{"compound": "Ga2SSeTe", "space_group": "Cc", "method": "DFT (r2SCAN)", "electron band mass [mₑ]": 0.25}
{"compound": "ScSbSe2Te", "space_group": "Cm", "system": "sheet, 1 layer", "method": "r²SCAN+rVV10", "electron band mass [mₑ]": 0.35}
{"compound": "SnGeS3", "space_group": "P21/c", "method": "DFT (r2SCAN)", "electron band mass [mₑ]": 1.07}
{"compound": "TiSi3C4", "space_group": "Cm", "method": "OFR2", "remark": "doubtful", "electron band mass [mₑ]": 0.50}
{"compound": "Rb2SnZn2Te4", "space_group": "C2/m", "method": "r²SCAN+D3(BJ)+SOC", "remark": "doubtful", "electron band mass [mₑ]": 0.37}
{"compound": "GeGaSbSe", "space_group": "P3m1", "method": "DFT (LDA)", "remark": "doubtful: the result may owe much to the strain of another method's geometry", "electron band mass [mₑ]": 0.24}
{"compound": "In2AlPAs2", "space_group": "I-4m2", "method": "DFT (PBEsol)", "electron band mass [mₑ]": 0.05}
{"compound": "ScInS2", "space_group": "R-3m", "method": "DFT (PBEsol)", "remark": "doubtful: the gap is so narrow that the bands may be inverted", "electron band mass [mₑ]": 0.95}